Simulation summary

hybrid DFT (HSE06) run on Sc3InGa2Al4N10 (space group C2) finished: formation energy = -1.20 eV/atom
MACE-MPA-0 (machine-learned potential) run on monoclinic Ti₄CN₃ (space group P2/c) finished: formation energy = -1.59 eV/atom